[RPBE] Cl₂ on Ir(111) precovered with 0.25 ML O in fcc sites, (2×2) cell, adsorbed as the whole molecule, 0.98 per square nanometre (remark: at best metastable, as a reacted form is lower in r2SCAN+rVV10): shortest bond from adsorbate Cl to surface Ir = 2.34 Å